A surface Hf atom (bonded to 6 O, and to C of the adsorbate; 0.9 Å below the adsorbate-free surface's top heavy atom) beside intact adsorbed AlMe2Cl on clean m-HfO2(-111) (surface coverage 0.76 nm⁻²) was studied in r2SCAN ΔSCF on r2SCAN+rVV10 geometries (remark: its lab check passed, but had no case like this; its calibration, in a metal, may not carry over; less sure for a transition metal in a compound), where its core-level Hf 4f7/2 binding energy (from the vacuum level of the adsorbate-free surface, calibrated to one measured line) equals 21.76 eV.